Computed values

formula; case; theory; C_Q(⁶⁹Ga) [MHz]; spin-up minus spin-down electron count in the atom's Voronoi cell [electrons]
wurtzite GaN; complex of boron incorporated on the gallium sublattice and iron incorporated on the gallium sublattice (B_Ga–Fe_Ga), charge 0, spin 5/2, about C1 symmetry, nucleus: Ga with 4 N at 1.94 to 1.95 Å, 3.17 Å from the atom with the most spin; DD-PBE0 on HSE06 geometries; 4.24; 0.010